Simulation summary

[r2SCAN] ScAlN2 (space group P3m1), at 5 GPa: min. optical phonon freq. at Γ (imag. as negative) = 213.8 cm^-1, lattice thermal conductivity at 300 K, averaged over x, y and z = 78.58 W m-1 K-1, lattice thermal conductivity κ_⊥ (normal to c) at 300 K = 85.69 W m-1 K-1, c-axis lattice thermal conductivity at 300 K = 64.36 W m-1 K-1, lattice thermal conductivity (κ_xx + κ_yy + κ_zz)/3 at 300 K with one isotope per element = 78.62 W m-1 K-1
[r2SCAN] Cd2HfSnO6 (space group R3), +3% biaxial strain in the (0001) plane, other dimensions held: min. optical phonon freq. at Γ (imag. as negative) = 72.97 cm^-1, ε_∞ (isotropic average) = 4.634, orientationally averaged refractive index in the long-wavelength limit = 2.153, n_e − n_o = -0.080
[PET-OMat-S (machine-learned potential)] Ga2AlBN4 (space group P-42m, no. 111): shear modulus (VRH average) = 139.2 GPa, VRH Young's modulus = 341.7 GPa, elastic constant C11 = 347.6 GPa, elastic constant C12 = 140.0 GPa, elastic constant C13 = 148.3 GPa, elastic constant C33 = 315.6 GPa
[rigid-ion Morse (force field)] Sr2ZnO3 (space group Pnma): shear modulus (VRH average) = 41.69 GPa, VRH Young's modulus = 107.5 GPa, ν_VRH = 0.289, longitudinal sound speed in the polycrystalline material = 5.090 km/s, polycrystalline shear wave velocity = 2.774 km/s, elastic-constant Debye temperature T_D = 375.7 K
[LDA] ordered Cs1.5Li1.5Bi (space group R-3m, no. 166): shear modulus (VRH average) = 4.99 GPa, VRH Young's modulus = 13.38 GPa, elastic constant C11 = 23.32 GPa, elastic constant C12 = 10.11 GPa, elastic constant C13 = 9.70 GPa
[PBEsol+U] Pb2HfTiO6 (space group Cm, no. 8): hole effective mass (harmonic mean over directions) = 1.189 m_e, shear modulus (VRH average) = 44.74 GPa, VRH Young's modulus = 118.9 GPa, highest zone-center phonon frequency of the computed cell = 787.4 cm^-1, enthalpy of mixing ΔH_mix from the Ima2 end members PbHfO3 and PbTiO3 = 3.600 meV per atom, ν_VRH = 0.329
[r2SCAN] YGaAl3N5 (space group Imm2, no. 44), +1.5% biaxial strain in the (100) plane: E_strain = 6.453 meV per atom, average in-plane normal stress (+ tensile, − compressive) = 5.684 GPa
[r2SCAN] Rb2InBiI6 (space group R-3, no. 148), -3.6% biaxial strain in the (11-20) plane, other dimensions held (remark: without LO-TO splitting): ω_max(Γ) = 117 cm^-1
[PET-MAD-S 1.6 (machine-learned potential)] VMoSi3Ge (space group Cm, no. 8), +4.5% biaxial strain in the (100) plane, other dimensions held (remark: without LO-TO splitting): ω_max(Γ) = 378 cm^-1
[r2SCAN] YScTa (space group I4mm, no. 107): electronic density of states near the Fermi level (within about 0.2 eV) = 1.057 states/eV per atom, mean carrier speed at the Fermi energy = 2.708 10⁵ m/s, direction-averaged ω_p = 3.250 eV, ħω_p,ab = 3.396 eV, intraband plasma energy for polarisation parallel to the c axis = 2.937 eV, ρ_0λ averaged over transport directions = 16.10 10⁻¹⁶ Ω m²
[PBEsol] KMnSe2 (space group I-4m2): formation enthalpy = -0.6 eV/atom
[HSE06] TiPtPd2 (space group Cmcm) (remark: doubtful: it includes the strain energy of another functional's geometry): formation enthalpy = -0.9 eV/atom
[r2SCAN] Ge4S5O3 (space group P1): volume per atom = 21 Å³/atom
[HSE06] BaAlSnH (space group P3m1), on the lattice of SrAlSnH: calculated minimum direct band gap = 1.723 eV
[LDA] CsRbCa2Sb2 (space group P4mm): conduction-band effective mass = 0.58 m_e
[r2SCAN+D3(BJ)] Hf3S2Se2Te2 (space group P3m1, no. 156), -2.25% biaxial strain in the (0001) plane, other dimensions held: mean nearest-neighbor separation = 2.640 angstrom, shortest bond length from S to its first coordination sphere = 2.516 angstrom, first-shell S bond distance (max.) = 2.543 angstrom